Q: What does r2SCAN give for Zn8MnTa15N32 [P1] (remark: the magnetic order is undecided)?
A: The max. atomic moment is 2.58 μB, the magnetization is 0.05 T, the absolute spin polarisation at the Fermi level is 28 % and the magnetic energy difference ΔE = E_other − E_FM (lowest-energy other order) is 1 meV per magnetic atom.

Q: What does r2SCAN give for the LaFe2Al2B(001) surface [P4/mmm, No. 123] (remark: on (001), next to La)?
A: The activation barrier E_a for CH4(ads) dissociation calculated with the r2SCAN functional is 0.65 eV, the dissociative adsorption barrier of gas-phase CH4 (r2SCAN) is 0.469 eV and the E_TS for CH4 dissociation in r2SCAN is 0.47 eV.

Task: estimate the r²SCAN+rVV10 result for Rb2SnTe5 [I4/mcm, No. 140].
Answer: volume per atom 36.7 A^3/atom

Task: estimate the r²SCAN+rVV10 result for a neutral missing sulfur atom in BaSnS3 [Pnma, No. 62].
Answer: change in net spin moment caused by a single vacancy 0.00 μB

Q: What does r²SCAN, against HSE06's band edges give for fluorine incorporated on the oxygen sublattice in La3Ga5O12 [Ia-3d, No. 230]?
A: The defect donor level below the conduction band edge is 0.21 eV and the depth of the defect's deepest level from the nearer band edge is 0.21 eV.

Q: What does r2SCAN give for the Co3Te8(02-21) surface [R-3, No. 148]?
A: The surface energy is 0.45 J m-2.

Q: What does the study of a defect (r²SCAN, against HSE06's band edges) give for cadmium incorporated on the silicon sublattice in 24R-SiC?
A: The defect formation energy for a midgap Fermi level, minimized over the allowed atomic chemical potentials is 5.52 eV.

Task: estimate the PBEsol result for LaSnBi [Cmcm].
Answer: ΔE_f -0.78 eV atom⁻¹

Task: estimate the r2SCAN result for Ag2HgF5 [C2/c, No. 15] (remark: the magnetic order is undecided).
Answer: magnetic moment per atom 0.00 μ_B/atom

Task: estimate the r²SCAN+rVV10 result for Sc2PtSn [P21/m].
Answer: magnetic moment per atom 0.00 μ_B/atom

Task: estimate the PBEsol result for Mg16Co15SnGe16 [I-42m, No. 121].
Answer: volume per atom 15.4 A^3/atom

Q: What does r2SCAN give for Ba3Mn2O8 [R-3m, No. 166]?
A: The ρ is 5.34 g/cc, the signed distance to the hull of all other phases (positive above) is -62 meV atom⁻¹ and the energy of cohesion is 5.28 eV atom⁻¹.
When Ba3Mn2O8 (R-3m) is measured, the density is 5.25 g/cm³.

Q: What does r2SCAN give for the Hf5Al3C(10-10) surface [P6_3/mcm, No. 193]?
A: The non-dissociative H2O adsorption energy with the r2SCAN functional is -0.96 eV.

Q: What does G0W0@r²SCAN (with r²SCAN's spin-orbit coupling added) give for Hf2ZrN4 [Pnma, No. 62]?
A: The theoretical E_g^dir (G0W0+SOC) is 0.57 eV and the theoretical minimum direct gap minus fundamental gap from G0W0 with spin-orbit coupling is 0.00 eV.

Task: estimate the r2SCAN result for a neutral missing oxygen atom in Sr2ScCrAsO3 [P4/nmm, No. 129] (oxygen chemical potential at its upper limit).
Answer: formation energy E_f 5.49 eV

Q: What does HSE06 give for Ti3Sn7O20 [Cmmm, No. 65]?
A: The theoretical energy gap is 3.70 eV.